Computed values

compound; system; theory; remark; result
methylated amorphous SiO2 with 2.8 Si-CH3/nm² and 1.4 OH/nm² (model of SiOCH); reaction O-H* + Mn(EtCp)2 → O-Mn(EtCp)* + EtCpH (Mn(EtCp)2 = bis(ethylcyclopentadienyl)manganese), surface cell area 1.45 nm²; r2SCAN+rVV10; "one patch of a glass that a learned potential made; the slab may have a lower form"; "qB(reacting O, TS) from Bader charge analysis -1.51 e; qB(reacting H, TS) from Bader charge analysis 0.46 e; qB(reacting Mn, TS) from Bader charge analysis 1.34 e"
a-Al2O3 with a surface OH coverage of 7.2 per nm²; "reaction O-H* + WF6 → O-WF5* + HF at a full inhibitor layer of (dimethylamino)trimethylsilane (bound by SiMe3(NMe2) + H* → SiC3H9* + C2H7N; 2.7 per nm²), surface cell area 1.11 nm²"; r2SCAN+rVV10; "one patch of a glass that a learned potential made; the slab has a lower form"; "qB(reacting O, TS) from Bader charge analysis -1.27 e; qB(reacting H, TS) from Bader charge analysis 0.69 e; qB(reacting W, TS) from Bader charge analysis 3.41 e; qB(reacting F, TS) from Bader charge analysis -0.70 e"
a-HfO2 with a surface OH coverage of 6.7 per nm²; "reaction C6H5FN* + H* → FC6H4NH2 at a full inhibitor layer of FC6H4NH2 (bound by FC6H4NH2 + OH* → C6H5NF* + H2O; 3.3 per nm²), surface cell area 1.19 nm²"; r2SCAN+rVV10; one patch of a glass that a learned potential made; "qB(reacting O, TS) from Bader charge analysis -1.31 e; qB(reacting H, TS) from Bader charge analysis 0.56 e; qB(reacting N, TS) from Bader charge analysis -1.30 e; qB(reacting C, TS) from Bader charge analysis 0.31 e"